Simulation summary

## amorphous MgSiO3, reaction Mg-O + H2O → Mg-OH + H-O of one molecule with one Mg-O bond, at one 1.97 Å bond picked for a low transition state and for a low product, with the attacked Mg bonded to 4 O, and the leaving O to 1 Si and 2 Mg at angles of 91° and 141° to the bond, at the transition state
r²SCAN+rVV10 results
remark: a learned potential made the glass; other bonds change too; the attacked bond doesn't fully break; a higher saddle may lie on the way
attacked-Mg Bader charge: 1.69 e
Bader charge on the leaving O atom: -1.54 e
QTAIM charge of the molecule's O atom: -1.42 e
Bader charge of the transferred hydrogen: 0.64 e